DFT results

Crystal	Case	Theory	Remark	Result
α-cristobalite SiO$_{2}$(101) slab terminated with chlorine at 4.9 atoms/nm²	reaction Mo(CO)6 → Mo(CO)5* + CO, 1.63 nm² periodic slab, gas held at 10 Pa	transition-state theory on optB88-vdW//r2SCAN+rVV10	r2SCAN+rVV10 missed its lab check on sticking probabilities	Arrhenius activation energy of the reaction from the adsorbed state (250 °C) 1.43 eV; log10 of the rate constant of the reaction from the adsorbed state in s⁻¹ (250 °C) 0.2; log10 of the reverse rate constant in s⁻¹ (250 °C) 10.5; log10 of the reaction probability per collision (250 °C) -12.0
a-Si$_{3}$N$_{4}$ with 4.3 NH$_{2}$/nm² and 4.3 NH/nm²	reaction N-H* + Mo(NMe2)4 → N-Mo(NMe2)3* + HNMe2 (Mo(NMe2)4 = tetrakis(dimethylamido)molybdenum) at a full inhibitor layer of acetic acid (bound by AcOH + NH2* → C2H3O2* + NH3; 4.3 per nm²), less one molecule per cell,, 1.16 nm² periodic slab, gas held at 10 Pa	transition-state theory on rev-vdW-DF2//r2SCAN+rVV10	not checked against measurements; its edge-sharing tetrahedra may be unusually reactive; one patch of a glass that a learned potential made; the slab has a lower form; with estimated vibrations	Arrhenius activation energy of the reaction from the adsorbed state (250 °C) 1.71 eV; log10 of the rate constant of the reaction from the adsorbed state in s⁻¹ (250 °C) -6.6; log10 of the reaction probability per collision (250 °C) -19.9